First-principles data

| formula | case | theory | remark | result |
|---|---|---|---|---|
| N2H4(ads) → NH2NH(ads) + H(ads) on Mo(110) at a F precoverage of 10.7 nm⁻² | supercell area of 1.12 nm² | harmonic transition-state theory on optB88-vdW//rev-vdW-DF2 | the same calculation in rev-vdW-DF2 missed its lab check on clean surfaces' barriers; the layer has a lower arrangement that the search missed; the layer rearranges into a higher form than its reference, and a lower one may exist | log10 k_fwd (s⁻¹) at 200 °C 2.3; log10 k_fwd (s⁻¹) at 300 °C 4.2; log10 k_fwd (s⁻¹) at 400 °C 5.6; log10 of the reverse reaction rate per site in s⁻¹ at unit coverages and 300 °C -2.4 |
| surface reaction SiCl2F2* → SiClF2* + Cl* on the Ni-terminated δ-Ni2Si(100) surface (axes b < a < c) | - | harmonic transition-state theory on rev-vdW-DF2 | this method missed its lab check on barriers | log10 k_fwd (s⁻¹) at 200 °C 9.7; log10 k_fwd (s⁻¹) at 300 °C 10.2; log10 k_fwd (s⁻¹) at 400 °C 10.5; log10 of the reverse reaction rate per site in s⁻¹ at unit coverages and 300 °C 0.1; base-10 logarithm of the reactive sticking coefficient at 300 °C -0.5 |
| the reaction Ni(CH3CH(CH3)NC(CH2)NCH(CH3)CH3)* → Ni* + CH3CH(CH3)NC(CH2)NCH(CH3)CH3* on Si-terminated NiSi2(111) | - | harmonic transition-state theory on rev-vdW-DF2 | this method missed its lab check on barriers; no saddle was found on the path | log10 k_fwd (s⁻¹) at 200 °C 10.9; log10 k_fwd (s⁻¹) at 300 °C 11.5; log10 k_fwd (s⁻¹) at 400 °C 11.9; log10 of the reverse reaction rate per site in s⁻¹ at unit coverages and 300 °C 9.5 |
| surface reaction SiBr2N(CH3)2_ads → N(CH3)2_ads + SiBr2_ads on tetragonal WSi2(112), Si termination | - | harmonic transition-state theory on RPBE//rev-vdW-DF2 | - | log10 k_fwd (s⁻¹) at 200 °C 12.3; log10 k_fwd (s⁻¹) at 300 °C 12.5; log10 k_fwd (s⁻¹) at 400 °C 12.6; log10 of the reverse reaction rate per site in s⁻¹ at unit coverages and 300 °C 7.7 |
| the reaction cyclo[CH2CH2CH2CHCH]* → cyclo[CH2CH2CHCHCH]* + H* on Rh(111) | - | harmonic transition-state theory on r2SCAN+rVV10//rev-vdW-DF2 | the same calculation in rev-vdW-DF2 missed its lab check on barriers; the slab's lower magnetic state isn't used | log10 k_fwd (s⁻¹) at 200 °C 10.0; log10 k_fwd (s⁻¹) at 300 °C 10.5; log10 k_fwd (s⁻¹) at 400 °C 10.8; log10 of the reverse reaction rate per site in s⁻¹ at unit coverages and 300 °C 6.2; base-10 logarithm of the reactive sticking coefficient at 300 °C 0.0 |
| reaction Ta((CH3)3CN)(NH)* → Ta((CH3)3CN)N* + H* on N-terminated ε-TaN(10-11) | - | harmonic transition-state theory on rev-vdW-DF2 | this method missed its lab check on barriers | log10 k_fwd (s⁻¹) at 200 °C 5.5; log10 k_fwd (s⁻¹) at 300 °C 6.7; log10 k_fwd (s⁻¹) at 400 °C 7.6; log10 of the reverse reaction rate per site in s⁻¹ at unit coverages and 300 °C -0.4 |
| reaction Ru(tmm)(CO)3* → Ru(tmm)(CO)2* + CO* on Ru(10-15) | tmm: trimethylenemethane | harmonic transition-state theory on RPBE//rev-vdW-DF2 | an earlier saddle may be higher; it probably has a faster way to split; the saddle is mainly another motion than the bond's breaking | log10 k_fwd (s⁻¹) at 200 °C 10.2; log10 k_fwd (s⁻¹) at 300 °C 10.6; log10 k_fwd (s⁻¹) at 400 °C 10.9; log10 of the reverse reaction rate per site in s⁻¹ at unit coverages and 300 °C 4.2; base-10 logarithm of the reactive sticking coefficient at 300 °C 0.0 |
| the reaction CHCHC* → C2H2* + C* on Si-terminated C54-TiSi2(111) | - | harmonic transition-state theory on RPBE//rev-vdW-DF2 | the saddle has no imaginary mode on a rigid slab | log10 k_fwd (s⁻¹) at 200 °C 0.5; log10 k_fwd (s⁻¹) at 300 °C 2.7; log10 k_fwd (s⁻¹) at 400 °C 4.3 |